Simulation summary

With r2SCAN+D3(BJ), we obtain for a neutral Pt vacancy in HfPtSe2Te2 in P3m1 (24-atom cell) a DOS near E_F (about ±0.4 eV) of 0.435 states/eV per atom.
With SevenNet-0+D3(BJ) (machine-learned potential), we obtain for Sc₂TiSiO₇ in Cm, monoclinic a mean atomic volume of 12 Å³/atom.
With DFT (LDA), we obtain for P on the O site in LiAlC₂O₆ in R-3, rhombohedral (1 in 24) a lattice constant a of 4.604 Å, a lattice parameter c of 15.26 Å, an average distance from the dopant site to its nearest neighbor of 1.723 Å and a change in average atomic volume of 10.09 %.
Calculations on 3C-silver(1 1 1) (18.7 Å film) with DFT-PBEsol yield a DOS near E_F (about ±0.2 eV) of 0.278 states/eV per atom.